{"compound": "SnHgS₂", "space_group": "R3m", "system": "2D form, 1 ML", "method": "PET-OMAD-S (machine-learned potential)", "remark": "doubtful: it includes the strain energy of another functional's geometry", "energy of formation [eV per atom]": -0.10}
{"compound": "Pt8Ge3Si5", "space_group": "Cm", "method": "DFT-r2SCAN", "energy of formation [eV per atom]": -0.60}
{"compound": "Nb₄P₄SeS₃", "space_group": "C2", "method": "PET-MAD-S 1.6 (machine-learned potential)", "energy of formation [eV per atom]": -0.93}
{"compound": "Si₄GeC₃", "space_group": "P3m1", "method": "AM05", "remark": "doubtful: it includes the strain energy of another functional's geometry", "energy of formation [eV per atom]": 0.05}
{"compound": "WMoSe₃Te", "space_group": "P2/m", "method": "PBE+D3(BJ)", "energy of formation [eV per atom]": -0.49}
{"compound": "NaTa2O6", "space_group": "Fd-3m", "method": "DFT-PBEsol", "energy of formation [eV per atom]": -2.42}
{"compound": "InGaSSe", "space_group": "R3m", "system": "2D form, 1 ML", "method": "MACE-MPA-0+D3(BJ) (machine-learned potential)", "energy of formation [eV per atom]": -0.50}
{"compound": "Hf₂S₃Se", "space_group": "Cm", "system": "2D form, 1 ML", "method": "PBE+D3(BJ)", "energy of formation [eV per atom]": -1.52}
{"compound": "NiCu₅", "space_group": "C2/m", "method": "DFT-PBEsol", "energy of formation [eV per atom]": 0.00}
{"compound": "ZrTiO₄", "space_group": "Pmn2₁", "method": "DFT-PBE", "remark": "doubtful: it includes the strain energy of another functional's geometry", "energy of formation [eV per atom]": -3.13, "experiment": "ZrTiO4 (Pbcn): formation enthalpy -2024.1 kJ/mol (298 K)"}
{"compound": "BaSrH₃NO₆", "space_group": "P6̄", "method": "DFT-PBE", "energy of formation [eV per atom]": -1.56}
{"compound": "Au₂Hg₆SO₃", "space_group": "Pmm2", "method": "MACE-MPA-0 (machine-learned potential)", "remark": "doubtful: it includes the strain energy of another functional's geometry", "energy of formation [eV per atom]": -0.09}
{"compound": "Zr₂S₃O", "space_group": "Pmc2₁", "method": "DFT-r2SCAN", "energy of formation [eV per atom]": -2.12}
{"compound": "Ga₂Al₂SbAs₃", "space_group": "Cm", "method": "DFT (LDA)", "remark": "doubtful: it includes the strain energy of another functional's geometry", "energy of formation [eV per atom]": -0.32}
{"compound": "Zr₂IrAuSn₂", "space_group": "R3m", "method": "r2SCAN+D3(BJ)-ATM", "energy of formation [eV per atom]": -0.86}
{"compound": "Mg₈S₃O₅", "space_group": "C2", "method": "DFT (LDA)", "energy of formation [eV per atom]": -2.27}